Formula	Symmetry	Case	Method	Enthalpy of formation [eV/atom]
Li₃Ni₆BeB₂	R3̄m, No. 166	-	DFT (r2SCAN)	-0.18
Li₂ReO₄	Cmce, No. 64	-	DFT (PBEsol)	-1.88
full-Heusler Pd₂MnSn	-	-	DFT (PBE)	-0.38
LiBa₂As	P6₃/mmc, No. 194	-	DFT (PBE)	-0.69
NaZnSb	P4/nmm, No. 129	-	r2SCAN+rVV10	-0.39
Zr₄Ru₅Rh₂As₆	I4/mmm, No. 139	-	DFT (PBE)	-0.73
τ-Hf₃Ni₂₀B₆	-	-	DFT (r2SCAN)	-0.44
Li3AlS3	C2221	-	r2SCAN+rVV10	-1.44
MnNi₂Pt	I4/mmm, No. 139	-	DFT (r2SCAN)	-0.28
Tb4Nb2O11	P1	-	DFT (PBE)	-3.18
Ba₃AlAs₃	Cmce, No. 64	-	r2SCAN+rVV10	-1.29
MnFeO(AsO₄)	C2/c, No. 15	-	PBE+U	-1.73
Fe₅Nb₂O₁₂	P1, No. 1	-	r2SCAN+U	-2.10
Ti₃Mo₂Mn₁₀Al₅	C2/m, No. 12	-	DFT (r2SCAN)	-0.24
Pt₂SnSe₆	P3̄1m, No. 162	-	r2SCAN+rVV10	-0.46
ScInTe3	Fddd	-	DFT (r2SCAN)	-0.86
EuIr2Ga2	I4/mmm	-	DFT (r2SCAN)	-0.70
Ni₃Tl₂S₂	R3̄m, No. 166	-	DFT (r2SCAN)	-0.34
HgCo₃O₆	C2/m, No. 12	-	r2SCAN+U	-0.94
CoPtS2Br2	R-3m	-	r2SCAN+rVV10	-0.51
CsTlPb	P1	no spin	DFT (r2SCAN)	-0.22
HfNbP	Pnma, No. 62	-	DFT (r2SCAN)	-1.13
Mn₃WO₆	R3̄, No. 148	-	r2SCAN+U	-2.13
LaYNiMnO₆	P2₁, No. 4	-	DFT (r2SCAN)	-2.84
NaCaPd₆Ge	R3m, No. 160	-	DFT (r2SCAN)	-0.47
MgPdSi	Pnma, No. 62	-	DFT (r2SCAN)	-0.55
NaBaVO4	Cc	-	r2SCAN+rVV10	-2.83
half-Heusler LuAuSn	-	-	DFT (PBE)	-0.79
Sc₅Ir₁₃Pt₂	P4/mmm, No. 123	-	DFT (r2SCAN)	-0.71
BaFe₂Te₂Se	Amm2, No. 38	-	DFT (r2SCAN)	-0.88
USc₂Hf₂Pt₅	Cmcm, No. 63	-	DFT (r2SCAN)	-1.15
PuCm₂O₅	R3̄m, No. 166	-	DFT (PBEsol)	-3.14